Calculated properties

BaHfP2 in R-3m, rhombohedral
functional: DFT-r2SCAN
density of states within about 0.4 eV of the Fermi energy: 0.153 states/eV per atom

Pb3Sn2HgSe6 in P-1
functional: rev-vdW-DF2
density of states within about 0.4 eV of the Fermi energy: 0.180 states/eV per atom

AgIn5Y in P4/mmm, tetragonal, aluminum incorporated on the indium sublattice (AlIn) (12-fold site), 5% Al
functional: DFT-HSE06
density of states within about 0.4 eV of the Fermi energy: 0.359 states/eV per atom

Ag5BiMg4 in P4/mmm, tetragonal, lead incorporated on the bismuth sublattice (PbBi), 1 in 4
functional: DFT-HSE06
remark: doubtful
density of states within about 0.4 eV of the Fermi energy: 0.232 states/eV per atom